non-crystalline In-Ga oxide of metal composition In:Ga = 1:2, Ga atom (bonded to 4 O; 3.80 Å from the defect) at an O vacancy (charge 0; the missing O was bonded to 1 In and 2 Ga; nearest metals Ga at 1.6 Å, Ga at 1.8 Å, In at 2.2 Å, Ga at 3.2 Å and Ga at 3.5 Å)
functional: LAK on r2SCAN geometries
remark: such values missed their lab check; a learned potential made the glass
nuclear quadrupole coupling constant C_Q of ⁷¹Ga: 18.6 MHz

a-InGaZnO₄ (low density, 5.53 g/cc), Ga atom (bonded to 4 O at 1.80 to 1.90 Å) (the higher in coupling of 2 such), quenched sample no. 1, free of defects
functional: DFT-r2SCAN
remark: such values missed their lab check; a learned potential made the glass
nuclear quadrupole coupling constant C_Q of ⁷¹Ga: 20.8 MHz
ηQ: 0.73

amorphous Ga₂O₃ (a-Ga₂O₃), Ga atom (bonded to 4 O at 1.84 to 1.89 Å), quenched sample no. 4, free of defects
functional: HSE06 on r2SCAN geometries
remark: such values missed their lab check; a learned potential made the glass
nuclear quadrupole coupling constant C_Q of ⁷¹Ga: -9.1 MHz

amorphous In-Ga-Zn oxide (In:Ga:Zn = 1:2:1), Ga atom (bonded to 5 O; 2.89 Å from the defect) at interstitial H (charge +1; as a hydroxyl; nearest metals Ga at 2.5 Å, Ga at 2.5 Å, In at 2.6 Å, Ga at 2.9 Å and Ga at 3.3 Å)
functional: HSE06 on r2SCAN geometries
remark: such values missed their lab check; a learned potential made the glass
nuclear quadrupole coupling constant C_Q of ⁷¹Ga: -34.1 MHz